Computed values

CuMg2AlSe4 in I-42m by r²SCAN => mass-specific isochoric heat capacity at 298 K 0.403 J/(g K)
Dy-211 (BaDy2CuO5) by r²SCAN => mass-specific isochoric heat capacity at 298 K 0.311 J/(g K)
C2H5N3OS in P21/c by r²SCAN+rVV10 => mass-specific isochoric heat capacity at 298 K 1.07 J/(g K)
calcium chlorite in Ccce by r²SCAN+rVV10 => mass-specific isochoric heat capacity at 298 K 0.780 J/(g K)
La2Zr2O7 in C2/m by r²SCAN => mass-specific isochoric heat capacity at 298 K 0.387 J/(g K)
Ca3BN3 in P63/m by r²SCAN => mass-specific isochoric heat capacity at 298 K 0.729 J/(g K)
K3PuO4(OH)2·2H2O in P21/c by r²SCAN => mass-specific isochoric heat capacity at 298 K 0.570 J/(g K)
perovskite potassium zinc fluoride by r²SCAN => mass-specific isochoric heat capacity at 298 K 0.694 J/(g K)
Ba3Cu2Sc2O5S2 in I4/mmm by r²SCAN => mass-specific isochoric heat capacity at 298 K 0.395 J/(g K)
Mg2SnS4 in Pnma by r²SCAN => mass-specific isochoric heat capacity at 298 K 0.531 J/(g K)
α-YSF in P4/nmm by r²SCAN => mass-specific isochoric heat capacity at 298 K 0.478 J/(g K)
NbSbF10 in P-1 by r²SCAN+rVV10 => mass-specific isochoric heat capacity at 298 K 0.590 J/(g K)